Simulation summary

r²SCAN+rVV10 run on bare Ge(100), with buckled dimers (p(2×2)), surface Ge atom (bonded to 3 Ge, and to Zn of the adsorbate; 0.4 Å below the adsorbate-free surface's top heavy atom) beside reacted ZnEt2 (split into C2H5Zn (on Ge) and C2H5 (on Ge)), coverage 0.78 per nm² (remark: other products may be lower) finished: shortest Ge–Ge bond = 2.47 Å, maximum Ge–Ge bond length = 2.50 Å, Ge(surface)-Zn(adsorbate) bond distance = 2.36 Å